Calculated properties

1. AgHf$_{8}$Rh$_{3}$ (P4/mmm): r2SCAN volume 19 Å^3/atom
2. Br$_{6}$Cs$_{2}$GeSr (Fm$\bar{3}$m): r2SCAN+rVV10 volume 37 Å^3/atom
3. NiS$_{4}$Ti$_{2}$ (Cm): r2SCAN volume 17 Å^3/atom
4. RbGdP2S6 (P-1): r2SCAN+rVV10 volume 24 Å^3/atom
5. Ag$_{3}$FeTi$_{8}$ (P4/mmm): r2SCAN volume 16 Å^3/atom
6. C$_{12}$H$_{18}$Co$_{3}$N$_{4}$O$_{18}$ (P$\bar{1}$): r2SCAN+U+rVV10 volume 9 Å^3/atom
7. Sc3Ru3Ge2Si (P-62m): r2SCAN volume 16 Å^3/atom
8. Br$_{6}$CsKTh (P$\bar{3}$1c): r2SCAN+rVV10 volume 44 Å^3/atom
9. As$_{2}$MoTi (P$\bar{3}$m1): r2SCAN volume 16 Å^3/atom
10. SSe$_{3}$Sn$_{8}$Te$_{4}$ (R$\bar{3}$m): r2SCAN+rVV10 volume 29 Å^3/atom
11. AlPdZr (Pnma): r2SCAN volume 18 Å^3/atom
12. AuInNi$_{4}$ (F$\bar{4}$3m): r2SCAN volume 13 Å^3/atom